First-principles data

* CoAl(BO3)2 (space group R-3): r2SCAN meta-GGA bulk modulus 233 GPa